First-principles data

crystal & symmetry & system & method & remark & principal ¹⁷O hyperfine value (smallest in size) [MHz] & principal ¹⁷O hyperfine value (middle in size) [MHz] & principal ¹⁷O hyperfine value (largest in size) [MHz] & core-polarization part of the isotropic ¹⁷O hyperfine coupling [MHz] \\
\hline
α-quartz SiO2 & P3221 & vanadium (V, which isn't a vacancy) on Si's site, charge 0, spin 1/2, about C2 symmetry, nucleus: O with 2 Si at 1.61 Å, 3.99 Å from the atom with the most spin, mean of 2 alike & HSE06 & - & -0.07 & -0.21 & -0.66 & -0.07 \\
monoclinic HfO$_2$ & P2$_1$/c, monoclinic & cobalt atom occupying a hafnium lattice site, charge +1, spin 1, about C1 symmetry, nucleus: O with 1 Co at 1.83 Å and 2 Hf at 2.11 to 2.16 Å, 1.83 Å from the atom with the most spin & HSE06 & a lower, rearranged state exists; the ground state is unsure & -4.44 & 9.39 & -21.6 & 1.81 \\
sapphire (Al$_2$O$_3$) & - & carbon atom occupying an oxygen lattice site, charge +1, spin 1/2, about C1 symmetry, nucleus: O with 4 Al at 1.84 to 2.17 Å, 2.51 Å from the atom with the most spin & HSE06 & this charge is never the stable one & -20.4 & -20.5 & -49.4 & 7.40 \\
rutile TiO$_2$ & - & defect pair of a hydrogen interstitial defect and a hydrogen interstitial defect, charge +1, spin 1/2, about C1 symmetry, nucleus: O with 3 Ti at 1.89 to 2.04 Å and 1 H at 2.01 Å, 2.04 Å from the atom with the most spin & HSE06 & this charge is never the stable one & 0.31 & 7.50 & 9.73 & -1.21 \\